- LiYCu<sub>2</sub>Ge<sub>2</sub> (P-3m1): DFT-r2SCAN density ρ 6.27 g/cc, energy relative to competing phases 23 meV per atom, cohesive energy of the solid 4.06 eV per atom, D(E<sub>F</sub>) 0.36 per eV per atom